Computed values

Crystal & Symmetry & System & Theory & max. atomic spin moment m$_s$ [μ_B] \\
\hline
VFeSb & F-43m & on the lattice of NbFeSb & LDA (VWN) & 0.000 \\